DFT results

At the DFT (PBEsol) level, IrY₅LaSe₂ (Amm2, orthorhombic) shows an electronic DOS in a window of about ±0.2 eV centered on the Fermi energy of 0.875 states/eV per atom.